First-principles data

formula & symmetry & theory & result \\
\hline
Hf$_{3}$Se$_{4}$Te$_{2}$ & C2/m, monoclinic & rVV10 & mean distance from Hf to its 6 nearest neighbours 2.777 Å \\
Hf$_{3}$S$_{2}$Se$_{3}$Te & Cm, monoclinic & r²SCAN+D3(BJ) & mean distance from Hf to its 6 nearest neighbours 2.680 Å \\
HfSnO$_{4}$ & Pnc2, orthorhombic & r2SCAN & mean distance from Hf to its 6 nearest neighbours 2.096 Å \\
ordered Hf$_{0.25}$Zr$_{0.75}$S$_{2}$ & Pm, monoclinic & r²SCAN+D3(BJ) & mean distance from Hf to its 6 nearest neighbours 2.544 Å; mean distance from Zr to its 6 nearest neighbours 2.562 Å \\
HfZr$_{2}$S$_{4}$Se$_{2}$ & Cm, monoclinic & HSE06+D3 & mean distance from Hf to its 6 nearest neighbours 2.575 Å; mean distance from Zr to its 6 nearest neighbours 2.597 Å \\
CaHfGeO$_{5}$ & C2/c, monoclinic & HSE06 & mean distance from Hf to its 6 nearest neighbours 2.077 Å \\
HfZrTi2Nb2N6 & Amm2 & r2SCAN & mean distance from Hf to its 6 nearest neighbours 2.201 Å \\
ordered Hf$_{0.5}$Ti$_{0.5}$S$_{2}$ & Imma, orthorhombic & r2SCAN & mean distance from Hf to its 6 nearest neighbours 2.528 Å \\